Relaxed structures from a DFT study of a kink in the step along [1-10] on the (110) surface of Rh (Fm-3m); unreconstructed, from the vicinal (15 17 -3) surface with kinks 8.0 Å apart and terraces 10.1 Å wide

They can include metastable forms, forms that only their symmetry keeps from distorting, and reference structures, such as a clean host or a free molecule. Many lattices were held, and may come from another functional.

A slab (23 Rh atoms), relaxed in PBEsol:
23
Lattice="2.6686 0 0 1.3343 9.5289 0 0 0 23.6" pbc="T T F"
Rh 1.334 6.507 6.122
Rh 2.669 0.739 6.631
Rh 2.669 4.498 7.093
Rh 2.669 8.232 7.555
Rh 1.334 2.457 8.069
Rh 1.334 6.177 8.657
Rh 2.669 0.367 9.163
Rh 2.669 4.09 9.694
Rh 2.669 7.835 10.236
Rh 1.334 2.049 10.749
Rh 1.334 5.785 11.276
Rh 0 0 11.8
Rh 2.669 3.744 12.324
Rh 2.669 7.48 12.851
Rh 1.334 1.694 13.364
Rh 1.334 5.439 13.906
Rh 1.334 9.162 14.437
Rh 2.669 3.352 14.943
Rh 2.669 7.072 15.531
Rh 1.334 1.297 16.045
Rh 1.334 5.03 16.507
Rh 1.334 8.79 16.969
Rh 2.669 3.021 17.478

A slab (75 Rh atoms), relaxed in PBEsol:
75
Lattice="8.8508 0 0 2.8162 9.2005 0 0 0 24.2" pbc="T T F"
Rh 5.98 4.337 6.153
Rh 3.609 5.441 6.31
Rh 10.058 6.562 6.462
Rh 7.633 7.702 6.602
Rh 5.218 8.833 6.769
Rh 8.848 0.764 6.93
Rh 6.445 1.922 7.058
Rh 4.025 3.026 7.205
Rh 1.604 4.161 7.363
Rh 8.045 5.266 7.47
Rh 5.633 6.42 7.633
Rh 3.206 7.54 7.81
Rh 9.647 8.676 7.944
Rh 4.423 0.6 8.11
Rh 2.016 1.729 8.273
Rh 8.461 2.844 8.44
Rh 6.049 3.959 8.662
Rh 3.623 5.09 8.842
Rh 10.057 6.202 8.991
Rh 7.645 7.329 9.14
Rh 5.231 8.458 9.303
Rh 8.846 0.373 9.465
Rh 6.433 1.489 9.635
Rh 4.014 2.614 9.808
Rh 1.601 3.741 9.964
Rh 8.043 4.871 10.126
Rh 5.635 6.004 10.294
Rh 3.228 7.129 10.481
Rh 9.662 8.253 10.628
Rh 4.427 0.179 10.791
Rh 2.01 1.317 10.956
Rh 8.448 2.438 11.11
Rh 6.034 3.566 11.277
Rh 3.62 4.689 11.444
Rh 10.053 5.814 11.603
Rh 7.641 6.946 11.766
Rh 5.231 8.075 11.936
Rh 0 0 12.1
Rh 6.436 1.126 12.264
Rh 4.026 2.255 12.434
Rh 1.614 3.386 12.597
Rh 8.047 4.511 12.756
Rh 5.633 5.635 12.923
Rh 3.219 6.763 13.09
Rh 9.657 7.884 13.244
Rh 7.24 9.022 13.409
Rh 2.005 0.948 13.572
Rh 8.439 2.071 13.719
Rh 6.032 3.197 13.906
Rh 3.624 4.329 14.074
Rh 10.066 5.46 14.236
Rh 7.653 6.587 14.392
Rh 5.234 7.711 14.565
Rh 2.821 8.828 14.735
Rh 6.436 0.743 14.897
Rh 4.022 1.871 15.06
Rh 1.61 2.998 15.209
Rh 8.044 4.111 15.358
Rh 5.618 5.242 15.538
Rh 3.206 6.357 15.76
Rh 9.651 7.472 15.927
Rh 7.244 8.601 16.09
Rh 2.02 0.525 16.256
Rh 8.461 1.661 16.39
Rh 6.034 2.781 16.567
Rh 3.622 3.935 16.73
Rh 10.063 5.04 16.837
Rh 7.642 6.174 16.995
Rh 5.222 7.278 17.142
Rh 2.819 8.436 17.27
Rh 6.449 0.367 17.431
Rh 4.034 1.498 17.598
Rh 1.609 2.639 17.738
Rh 8.058 3.759 17.89
Rh 5.687 4.864 18.047

A slab (18 Rh atoms), relaxed in PBEsol:
18
Lattice="2.6686 0 0 1.3343 9.5289 0 0 0 21" pbc="T T F"
Rh 2.669 6.328 6.144
Rh 1.334 0.556 6.652
Rh 1.334 4.312 7.106
Rh 1.334 8.048 7.57
Rh 2.669 2.264 8.084
Rh 2.669 5.976 8.679
Rh 1.334 0.168 9.203
Rh 1.334 3.901 9.727
Rh 1.334 7.651 10.245
Rh 2.669 1.878 10.755
Rh 2.669 5.628 11.273
Rh 2.669 9.361 11.797
Rh 1.334 3.553 12.321
Rh 1.334 7.265 12.916
Rh 2.669 1.481 13.43
Rh 2.669 5.217 13.894
Rh 2.669 8.973 14.348
Rh 1.334 3.201 14.856

A slab (57 Rh atoms), relaxed in PBEsol:
57
Lattice="8.8508 0 0 2.8162 9.2005 0 0 0 21.2" pbc="T T F"
Rh 8.004 5.281 6.14
Rh 5.63 6.382 6.295
Rh 3.216 7.499 6.451
Rh 9.648 8.634 6.591
Rh 4.419 0.566 6.751
Rh 2.014 1.696 6.912
Rh 8.46 2.856 7.032
Rh 6.041 3.958 7.175
Rh 3.624 5.094 7.338
Rh 10.065 6.197 7.472
Rh 7.646 7.355 7.627
Rh 5.217 8.479 7.785
Rh 8.844 0.41 7.926
Rh 6.434 1.533 8.082
Rh 4.025 2.658 8.25
Rh 1.622 3.769 8.419
Rh 8.058 4.887 8.643
Rh 5.629 6.019 8.821
Rh 3.215 7.13 8.984
Rh 9.653 8.254 9.139
Rh 4.425 0.18 9.296
Rh 2.008 1.3 9.462
Rh 8.448 2.423 9.624
Rh 6.028 3.549 9.79
Rh 3.615 4.68 9.956
Rh 10.052 5.806 10.122
Rh 7.641 6.937 10.284
Rh 5.233 8.076 10.452
Rh 0 0 10.6
Rh 6.434 1.125 10.748
Rh 4.026 2.263 10.916
Rh 1.615 3.394 11.078
Rh 8.052 4.521 11.244
Rh 5.639 5.651 11.41
Rh 3.219 6.778 11.576
Rh 9.659 7.901 11.738
Rh 7.242 9.021 11.904
Rh 2.014 0.947 12.061
Rh 8.452 2.07 12.216
Rh 6.038 3.181 12.379
Rh 3.609 4.314 12.557
Rh 10.045 5.431 12.781
Rh 7.641 6.543 12.95
Rh 5.233 7.668 13.118
Rh 2.823 8.79 13.274
Rh 6.45 0.721 13.415
Rh 4.021 1.845 13.573
Rh 1.602 3.003 13.728
Rh 8.043 4.106 13.862
Rh 5.626 5.243 14.025
Rh 3.207 6.344 14.168
Rh 9.653 7.505 14.288
Rh 7.248 8.635 14.449
Rh 2.019 0.567 14.609
Rh 8.451 1.702 14.749
Rh 6.037 2.818 14.905
Rh 3.662 3.919 15.06
